| Crystal | Symmetry | measured | Method | Remark | Formation energy [eV per atom] |
|---|---|---|---|---|---|
| tetragonal HfZrLiZn | P4mm, No. 99 | - | SCAN+rVV10 | doubtful: it includes the strain energy of another functional's geometry | 0.04 |
| tetragonal Ag₂HgSiO₄ | I4̄2m, No. 121 | - | r2SCAN+rVV10 | - | -1.24 |
| Na3LiCu4S4 | C2/m | - | DFT-PBEsol | - | -0.68 |
| tetragonal V₃B₂ | P4/mbm, No. 127 | formation enthalpy = -303.76 kJ/mol (298 K) | DFT (LDA) | - | -0.77 |
| tetragonal Cs₂AsOF₅ | I4mm, No. 107 | - | DFT-PBEsol | - | -2.40 |
| tetragonal LaNiSn | P4/nmm, No. 129 | - | DFT-PBEsol | - | -0.44 |
| trigonal Ta₄Ga₂CN | P3̄m1, No. 164 | - | PET-OMat-S (machine-learned potential) | - | -0.58 |
| rhombohedral SrLa₂ZrO₆ | R3, No. 146 | - | WC | - | -3.54 |